Compound; Space group; Case; Method; Remark; Result
tetragonal AlCa2Sr(110) surface; P4mm; film thickness 10.9 Å; rMS-RPBEl; -; work function φ 2.56 eV
orthorhombic Mo2WNb3; Cmmm; -; MACE-MPA-0 (machine-learned potential); -; enthalpy of formation -0.09 eV atom⁻¹
monoclinic ZnLiKO2; C2/m; -; HSEsol; -; "calculated maximum gap around the Fermi energy 3.848 eV; calculated highest occupied to lowest unoccupied eigenvalue gap 3.848 eV"
trigonal HgSnS2; P-3m1; point defect Pb_Sn, 1-in-9 replacement; GGA-PBEsol; -; substitution energy 1.23 eV
orthorhombic SnAu2SrS4(100) surface; I222; film thickness 12.9 Å; PBEsol+D3(BJ); -; calculated band gap E_g 1.55 eV
rhombohedral GaZn3Nb2; R-3m; point defect Zr_Nb, 1-in-8 replacement; r2SCAN meta-GGA; -; substitution energy -0.31 eV
trigonal CoZr6Se2; P31m; -; DFT-LDA; -; near-Fermi-level density of states (DOS, window half-width ≈ 0.4 eV) 0.770 states/eV per atom
tetragonal Ag3PdHf2; P4mm; neutral point defect V_Ag (next to 4 Ag, 5 Hf and 1 Pd), 24-atom simulation cell, with respect to the elemental phases; MACE-MPA-0 (machine-learned potential); -; E_f 1.36 eV
rock-salt AgF; Fm-3m; (001) surface, 7.3 Å film; GGA-PBEsol; -; surface energy γ 0.30 J m⁻²
Ca2Bi2SbPO8; Cm; -; SevenNet-l3i5 (machine-learned potential); -; volume 18.1 A^3/atom
ErCu2Si2; I4/mmm; (100) surface, 3.9 Å film; SOGGA; -; "near-Fermi-level density of states (DOS, window half-width ≈ 0.2 eV) 1.834 states/eV per atom; spin polarization ratio near the Fermi energy -77.65 %; highest spin magnetic moment among all atomic sites 2.464 μB"
tetragonal OsCeSi3(100) surface; I4mm; film thickness 8.3 Å; PET-OMat-S (machine-learned potential); -; surface energy γ 1.41 J m⁻²
hexagonal GaVO3(10-10) surface; P6_3/mmc; film thickness 8.2 Å; HSE06 hybrid DFT; -; net magnetic moment μ 0.40 μ_B/atom
rhombohedral Te2As2S; R-3m; two-dimensional (2D) nanosheet, 1L nanosheet; r2SCAN+rVV10; -; calculated band gap E_g 1.11 eV
monoclinic SnCoHf2; P2_1/m; -; GGA-PBEsol; -; enthalpy of formation -0.40 eV atom⁻¹
orthorhombic SnCu2Sc2(110) surface; Cmmm; film thickness 7.9 Å; GGA-PBEsol; -; near-Fermi-level density of states (DOS, window half-width ≈ 0.2 eV) 0.816 states/eV per atom
orthorhombic NiNbTa; Fmmm; neutral point defect V_Ta, 36-atom simulation cell, with respect to the elemental phases; vdW-DF2; doubtful: it includes the strain energy of another functional's geometry; E_f 1.78 eV
ZrPd2Zn2; -; (100) film, about 11 Å thick (on the ordered crystal's own axes), with Au for the outermost Pd; r2SCAN meta-GGA; -; calculated band gap E_g 0.00 eV
ThPt2; I4/mmm; (001) surface, 14.3 Å film; SOGGA; -; surface energy γ 1.23 J m⁻²
tetragonal spinel Rh2NiO4; -; point defect S_O, 1-in-16 replacement; r2SCAN meta-GGA; -; "near-Fermi-level density of states (DOS, window half-width ≈ 0.4 eV) 0.128 states/eV per atom; spin polarization ratio near the Fermi energy -40.52 %; net spin magnetisation per cell 8 μB; highest spin magnetic moment among all atomic sites 1.577 μB"
Ti3MoIr2; Cmmm; -; N12; doubtful: it includes the strain energy of another functional's geometry; enthalpy of formation -0.71 eV atom⁻¹
hexagonal IrCsS2(11-20) surface; P6_3/mmc; film thickness 7.5 Å; r2SCAN meta-GGA; -; "average nearest-neighbor distance 2.575 Å; slab thickness between the outermost nuclei 7.192 Å; min. internuclear distance 2.254 Å"
cubic Co7Ti4Ge6; Im-3m; point defect Sn_Co (6-fold site), 1-in-14 replacement; DFT-LDA; doubtful; net spin magnetisation per cell 0.025 μB
Hf2ZrC2N; P-3m1; neutral N-on-C antisite, 24-atom cell, from the pure elements; GGA-PBEsol; -; E_f -1.98 eV